First-principles data

- interstitial F at the Σ3 (111)[1-10] symmetric tilt grain boundary in CsCl-type IrAl, one solute atom per 0.62 nm²: r2SCAN (remark: not checked against measurements) E_seg at the most stable site, relative to a bulk IrAl interstitial site (negative = bound) -3.79 eV
- F in an interstitial site at the commensurate IrAl(110)/TaN(0001) interface, TaN in the WC-type structure with Ta termination, one solute atom per 1.14 nm², matched at 9:16 surface cells, rotated by 5.9°, TaN strained by -0.4% and -4.2%: RPBE (remark: not checked against measurements; an idealized interface, with no sites tried inside the TaN) E_seg at the most stable site, relative to a bulk IrAl interstitial site (negative = bound) -2.37 eV